{"formula": "amorphous oxide of Ga and Zn in the atomic ratio 1:2", "case": "Ga atom (bonded to 4 O; 3.21 Å from the defect) at an O vacancy holding two H (charge 0; as two H on metals; the missing O was bonded to 1 Ga and 3 Zn; nearest metals Zn at 2.0 Å, Ga at 2.2 Å, Zn at 2.3 Å, Zn at 2.3 Å and Ga at 3.3 Å)", "xc": "LAK on r2SCAN geometries", "remark": "such values missed their lab check; a learned potential made the glass", "⁷¹Ga quadrupole coupling constant (C_Q) [MHz]": -3.0}
{"formula": "amorphous oxide of In and Ga in the atomic ratio 2:1", "case": "Ga atom (bonded to 4 O; to 5 O without the defect; 3.24 Å from the defect) at an O vacancy holding one H (charge -1; as H on metal; the missing O was bonded to 2 In and 2 Ga; nearest metals In at 1.9 Å, Ga at 2.1 Å, In at 2.2 Å, Ga at 2.3 Å and Ga at 3.4 Å)", "xc": "LAK on r2SCAN geometries", "remark": "such values missed their lab check; a learned potential made the glass; it may ionize in a larger cell; metals trap two of the electrons, and in HSE06 such forms are almost never as stable as charge +1; includes a lasting rearrangement of the glass", "⁷¹Ga quadrupole coupling constant (C_Q) [MHz]": -11.9}